Simulation summary

Q: What does HSE06 give for orthorhombic GaCeO3 (space group Pnma)?
A: The calculated direct gap E_g^dir is 3.39 eV.

Task: estimate the HSE06 result for orthorhombic Tl2KPO4 (space group Pmn2_1).
Answer: calculated direct gap E_g^dir 2.30 eV, calculated band gap including spin-orbit coupling 2.01 eV and calculated lowest direct bandgap including spin-orbit interaction 2.23 eV

Q: What does HSE06 give for monoclinic Mn2OF3 (space group C2/m)?
A: The calculated direct gap E_g^dir is 0.06 eV.

Q: What does HSE06 give for K2GeSe3 (space group P-1)?
A: The calculated direct gap E_g^dir is 2.77 eV and the calculated band gap including spin-orbit coupling is 2.66 eV.

Task: estimate the HSE06 result for monoclinic LaAgCsCl5 (space group C2/c).
Answer: calculated direct gap E_g^dir 4.88 eV and calculated band gap including spin-orbit coupling 4.78 eV

Q: What does HSE06 give for Fr2BiCuCl6 (space group Fm-3m)?
A: The calculated direct gap E_g^dir is 3.15 eV, the calculated band gap including spin-orbit coupling is 1.57 eV and the calculated lowest direct bandgap including spin-orbit interaction is 2.09 eV.

Task: estimate the HSE06 result for SrCa2SbO6 (space group P1).
Answer: calculated direct gap E_g^dir 1.98 eV and calculated band gap including spin-orbit coupling 1.97 eV

Q: What does HSE06 give for K3Ce2NpSe6 (space group C2/m)?
A: The calculated direct gap E_g^dir is 2.29 eV.